First-principles data

crystal, symmetry, case, theory, result
BaGa2As2, P21/c, -, DD-RSH-CAM with spin-orbit coupling, calculated bandgap 1.69 eV
ZnBeO2, I-42d, -, HSE06, calculated bandgap 4.60 eV
ZnAlPS, R3m, -, r2SCANh, formation energy per atom -0.91 eV/atom
(112) Ta5Ru6Rh surface, Immm, -, PBEsol, surface energy 2.81 J/m^2
LuYO3, P63cm, -, r2SCAN, formation energy per atom -3.80 eV/atom
(10-2) ordered NiSn0.25Ge0.75 surface, P21/m, no spin, r2SCAN, work function Φ 4.83 eV
BaSrInNbO6, F-43m, -, r2SCAN, calculated bandgap 4.10 eV
CrP4 (chromium tetraphosphide), C2/c, no spin, r2SCAN, volume per atom 14.9 Å³ per atom
HgBiAs, P3m1, interstitial He, r2SCAN+rVV10, He binding energy (one added atom) -0.82 eV; volume change on inserting one He atom 19.3 Å3; change in the cell's net magnetic moment due to a single helium interstitial 0.00 Bohr magnetons
HfAl4C4, P-3m1, -, HSE06, calculated bandgap 0.00 eV
La2Cu2Ag, Cmmm, -, LDA, shear modulus G 21 GPa; Young's modulus E 57 GPa
(010) Mn5Fe5Si6 surface, Amm2, slab: large, r2SCAN, DFT-r2SCAN adsorption energy of atomic oxygen 0.80 eV